{"formula": "α-chromia", "experimental value": "a = 4.959 Å (corundum, 298 K)", "xc": "DFT-PBEsol", "a-axis lattice constant [angstrom]": 4.842, "c-axis lattice parameter [angstrom]": 13.73}
{"formula": "ZrNbN2", "sg": "P-6m2, #187", "xc": "DFT-PBEsol", "a-axis lattice constant [angstrom]": 3.044, "c-axis lattice parameter [angstrom]": 5.509, "crystal density [g/cm^3]": 7.968, "average nearest-neighbor distance [angstrom]": 2.215, "average distance between Zr and its 6 nearest neighbours [angstrom]": 2.270}
{"formula": "sulvanite-type copper tantalum sulfide", "case": "substitutional Sb impurity at the S site, substitution level 1/16", "xc": "DFT-PBEsol", "a-axis lattice constant [angstrom]": 5.441, "average bond length at the dopant site (4 nearest neighbors) [angstrom]": 2.619, "change in average atomic volume [%]": 1.462}
{"formula": "In7P5As2", "sg": "Cm, #8", "xc": "DFT-PBEsol", "a-axis lattice constant [angstrom]": 7.268, "length of lattice vector b [angstrom]": 29.41, "c-axis lattice parameter [angstrom]": 4.202}
{"formula": "CdI2-type magnesium bromide", "experimental value": "a = 3.818, c = 6.202 Å (hexagonal), density = 3.72 g/cm³ (trigonal)", "xc": "PBE+D3(BJ)", "a-axis lattice constant [angstrom]": 3.817, "c-axis lattice parameter [angstrom]": 6.265, "crystal density [g/cm^3]": 3.868, "average nearest-neighbor distance [angstrom]": 2.672, "average layer-to-layer distance [angstrom]": 6.265}
{"formula": "CoNiSi2", "sg": "P4/mmm, #123", "xc": "DFT-PBEsol", "a-axis lattice constant [angstrom]": 2.768, "c-axis lattice parameter [angstrom]": 5.551, "crystal density [g/cm^3]": 6.784, "average nearest-neighbor distance [angstrom]": 2.391, "min. internuclear distance [angstrom]": 2.383}
{"formula": "W3MoSi8", "sg": "P2/m, #10", "case": "substitutional Ge impurity at the Si site (site 4 of 4), substitution level 1/16", "xc": "DFT-PBE", "a-axis lattice constant [angstrom]": 4.559, "length of lattice vector b [angstrom]": 4.572, "c-axis lattice parameter [angstrom]": 7.910, "average bond length at the dopant site (10 nearest neighbors) [angstrom]": 2.662, "change in average atomic volume [%]": 0.788}
{"formula": "W3Ge2Si4", "sg": "I4/mmm, #139", "xc": "DFT-PBE", "a-axis lattice constant [angstrom]": 3.269, "c-axis lattice parameter [angstrom]": 24.03}
{"formula": "InGa3As3Sb", "sg": "Cm, #8", "xc": "DFT-PBEsol", "a-axis lattice constant [angstrom]": 13.79, "length of lattice vector b [angstrom]": 4.162, "c-axis lattice parameter [angstrom]": 7.213, "crystal density [g/cm^3]": 5.458, "average nearest-neighbor distance [angstrom]": 2.498, "∠(a, c) of the conventional cell [°]": 99.82}
{"formula": "2H-tantalum disulfide", "sg": "P63/mmc, #194", "experimental value": "a = 3.315 Å (2H), density = 6.86 g/cm³ (hexagonal)", "xc": "PBE+D3(BJ)", "a-axis lattice constant [angstrom]": 3.300, "c-axis lattice parameter [angstrom]": 11.73, "crystal density [g/cm^3]": 7.357, "average nearest-neighbor distance [angstrom]": 2.467, "average layer-to-layer distance [angstrom]": 5.865}
{"formula": "Th2SbN2", "sg": "I4/mmm, #139", "case": "substitutional Sn impurity at the Sb site, -2% (001) epitaxial strain, dopant fraction 1/5", "xc": "DFT-PBEsol", "a-axis lattice constant [angstrom]": 3.930, "c-axis lattice parameter [angstrom]": 13.99, "average bond length at the dopant site (20 nearest neighbors) [angstrom]": 3.817, "change in average atomic volume [%]": 0.840}
{"formula": "CdMg2O3", "sg": "I-4m2, #119", "case": "substitutional Cu impurity at the Mg site, doped with 10% copper", "xc": "DFT-PBE", "a-axis lattice constant [angstrom]": 3.409, "c-axis lattice parameter [angstrom]": 14.07, "average bond length at the dopant site (4 nearest neighbors) [angstrom]": 2.017, "change in average atomic volume [%]": -0.234}
{"formula": "Pb4SnSe5", "sg": "R-3m, #166", "case": "substitutional Bi impurity at the Se site (site 2 of 3), doped with 6.67% bismuth", "xc": "DFT-PBE", "a-axis lattice constant [angstrom]": 4.388, "c-axis lattice parameter [angstrom]": 53.84, "average bond length at the dopant site (6 nearest neighbors) [angstrom]": 3.188, "change in average atomic volume [%]": 1.047}
{"formula": "rock salt magnesium selenide", "experimental value": "a = 5.451 Å (NaCl type), density = 4.21 g/cm³ (rock salt)", "xc": "DFT-PBE", "a-axis lattice constant [angstrom]": 5.504, "crystal density [g/cm^3]": 4.114, "average nearest-neighbor distance [angstrom]": 2.752, "average distance between Mg and its 6 nearest neighbours [angstrom]": 2.752}
{"formula": "Ga4P2AsSb", "sg": "R3m, #160", "xc": "DFT-PBEsol", "a-axis lattice constant [angstrom]": 4.007, "c-axis lattice parameter [angstrom]": 39.28}
{"formula": "Ge3Si4", "sg": "R3m", "case": "P substituting for Si (site 3 of 8), 4.17% P", "xc": "DFT-PBEsol", "a-axis lattice constant [angstrom]": 3.914, "c-axis lattice parameter [angstrom]": 66.62, "average bond length at the dopant site (4 nearest neighbors) [angstrom]": 2.356, "change in average atomic volume [%]": -0.475}
{"formula": "bismuth selenoiodide", "sg": "Pnma, #62", "case": "substitutional As impurity at the Se site, doped with 12.5% arsenic", "xc": "PBE+D3(BJ)", "a-axis lattice constant [angstrom]": 8.666, "length of lattice vector b [angstrom]": 4.199, "c-axis lattice parameter [angstrom]": 10.46, "average bond length at the dopant site (3 nearest neighbors) [angstrom]": 2.814, "change in average atomic volume [%]": -0.467}
{"formula": "InBNP", "sg": "P3m1, #156", "xc": "DFT-PBE", "a-axis lattice constant [angstrom]": 3.375, "c-axis lattice parameter [angstrom]": 5.726, "crystal density [g/cm^3]": 5.016, "average nearest-neighbor distance [angstrom]": 1.828, "min. internuclear distance [angstrom]": 1.538}
{"formula": "MgZnGeO4", "sg": "C2/m, #12", "case": "substitutional N impurity at the O site (site 1 of 3), doped with 12.5% nitrogen", "xc": "DFT-PBE", "a-axis lattice constant [angstrom]": 10.37, "length of lattice vector b [angstrom]": 6.144, "c-axis lattice parameter [angstrom]": 5.091, "average distance from the impurity site to its closest neighbour [angstrom]": 1.784, "change in average atomic volume [%]": 0.501}
{"formula": "CV2", "sg": "P-3m1, #164", "experimental value": "a = 2.906, c = 4.597 Å (Mo2C type, pseudohexagonal), density = 5.75 g/cm³ (Mo2C type, x-ray)", "xc": "DFT-PBEsol", "a-axis lattice constant [angstrom]": 2.868, "c-axis lattice parameter [angstrom]": 4.487, "crystal density [g/cm^3]": 5.917, "average nearest-neighbor distance [angstrom]": 2.011, "min. internuclear distance [angstrom]": 2.011}
{"formula": "GaAlB2N4", "sg": "Amm2, #38", "xc": "DFT-r2SCAN", "a-axis lattice constant [angstrom]": 2.813, "length of lattice vector b [angstrom]": 5.621, "c-axis lattice parameter [angstrom]": 8.345}
{"formula": "nickel oxide", "sg": "R-3m, #166", "case": "substitutional F impurity at the O site, substitution level 1/14", "xc": "DFT-PBEsol", "a-axis lattice constant [angstrom]": 2.935, "c-axis lattice parameter [angstrom]": 7.127, "average bond length at the dopant site (6 nearest neighbors) [angstrom]": 2.159, "change in average atomic volume [%]": 1.305}
{"formula": "B2 TaMo", "case": "substitutional Nb impurity at the Ta site, substitution level 1/16", "xc": "DFT-PBEsol", "a-axis lattice constant [angstrom]": 3.197, "average bond length at the dopant site (8 nearest neighbors) [angstrom]": 2.765, "change in average atomic volume [%]": 0.006}
{"formula": "Al3NPAs", "sg": "Imm2, #44", "xc": "DFT-r2SCAN", "a-axis lattice constant [angstrom]": 3.676, "length of lattice vector b [angstrom]": 3.679, "c-axis lattice parameter [angstrom]": 15.14, "crystal density [g/cm^3]": 3.257, "average nearest-neighbor distance [angstrom]": 2.183, "min. internuclear distance [angstrom]": 2.025}
{"formula": "WSiC2", "sg": "R3m", "case": "In substituting for Si, 1 in 7", "xc": "DFT-PBEsol", "a-axis lattice constant [angstrom]": 3.142, "c-axis lattice parameter [angstrom]": 16.69, "average bond length at the dopant site (4 nearest neighbors) [angstrom]": 2.195, "change in average atomic volume [%]": 3.071}
{"formula": "GaAlAs2", "sg": "P3m1, #156", "case": "substitutional Ge impurity at the Al site (site 2 of 3), doped with 16.7% germanium", "xc": "DFT-r2SCAN", "a-axis lattice constant [angstrom]": 4.026, "c-axis lattice parameter [angstrom]": 19.68, "average bond length at the dopant site (4 nearest neighbors) [angstrom]": 2.468, "change in average atomic volume [%]": 0.862}
{"formula": "CaH12O6I2", "sg": "P321, #150", "experimental value": "a = 8.4, c = 4.26 Å (J1_3 type)", "xc": "DFT-PBEsol", "a-axis lattice constant [angstrom]": 8.363, "c-axis lattice parameter [angstrom]": 4.047}
{"formula": "Al4SbAs3", "sg": "P-43m, #215", "case": "substitutional Si impurity at the As site, substitution level 1/12", "xc": "DFT-PBEsol", "a-axis lattice constant [angstrom]": 5.804, "average bond length at the dopant site (4 nearest neighbors) [angstrom]": 2.443, "change in average atomic volume [%]": 0.008}
{"formula": "CdZn3O4", "sg": "Pm, #6", "xc": "DFT-PBEsol", "a-axis lattice constant [angstrom]": 5.359, "length of lattice vector b [angstrom]": 3.293, "c-axis lattice parameter [angstrom]": 5.793}
{"formula": "In2PSb", "sg": "P3m1, #156", "case": "substitutional S impurity at the Sb site, doped with 11.1% sulfur", "xc": "DFT-PBEsol", "a-axis lattice constant [angstrom]": 4.365, "c-axis lattice parameter [angstrom]": 7.158, "average bond length at the dopant site (4 nearest neighbors) [angstrom]": 2.657, "change in average atomic volume [%]": -1.027}
{"formula": "gallium selenide", "case": "substitutional Fe impurity at the Ga site in a sheet, substitution level 1/18", "xc": "DFT-PBEsol", "a-axis lattice constant [angstrom]": 3.767, "vertical distance between the top and bottom atoms [angstrom]": 4.869, "average bond length at the dopant site (4 nearest neighbors) [angstrom]": 2.349, "relative variation of the area per atom [%]": 0.631}
{"formula": "WSBr", "sg": "F-43m, #216", "xc": "DFT-PBE", "a-axis lattice constant [angstrom]": 10.06, "crystal density [g/cm^3]": 7.728, "average nearest-neighbor distance [angstrom]": 2.508, "min. internuclear distance [angstrom]": 2.370}